DFT results

compound & system & functional & lattice thermal conductivity [W/(m K)] & isotopically pure lattice thermal conductivity [W/(m K)] & lattice thermal conductivity in 100 nm grains [W/(m K)] & lattice thermal diffusivity [mm²/s] & isochoric heat capacity [MJ/(m³ K)] & heat capacity weighted anharmonic linewidth percent of frequency \\
\hline
trirutile Ta$_2$VO$_6$ & at 300 K & r2SCAN+U & 9.5 & 9.6 & 6.3 & 3.5 & 2.71 & 1.9 \\